Calculated properties

Tl(NO$_{3}$)$_{3}$·3H$_{2}$O (space group R-3, rhombohedral) | r2SCAN+rVV10 shifted to the HSE06 gap | direct-transition absorption onset at α = 1 × 10⁴ cm⁻¹ 4.47 eV | calculated E$_{onset}$ − E$_{g}$ 0.31 eV | direct-transition absorption onset at α = 10 × 10⁴ cm⁻¹ 5.70 eV | direct absorption coefficient at 589 nm 0.00 per μm | maximum theoretical PV efficiency for a 0.5-micrometer-thick absorber (direct absorption only) 0.0 %
YBaB$_{12}$ (space group P4/mmm, tetragonal) | r²SCAN | electronic density of states at the Fermi level N(E$_{F}$) 0.070 per eV per atom
sodium tetrathiotantalate (space group Fdd2, orthorhombic) | r²SCAN | m*$_{DOS}$ (electrons) 1.5 m_e | electron effective density of states (Nc) at 300 K 4.4e+19 cm⁻³ | energy separation to the next conduction band 0.04 eV | hole eff. mass 14 m_e | density of states effective mass of holes 7.9 m_e | N$_{v}$ at 300 K 5.6e+20 cm⁻³
Np$_{2}$K$_{2}$S$_{5}$ (space group Cmce, orthorhombic) | r²SCAN | net magnetic moment μ 0.67 Bohr magnetons per atom